{"formula": "tantalum diarsenide", "case": "(101)-oriented film, ca. 10 Å thick, outermost arsenic exchanged for silicon", "xc": "N12", "near-Fermi-level density of states (DOS, window half-width ≈ 0.2 eV) [states/eV per atom]": 0.417}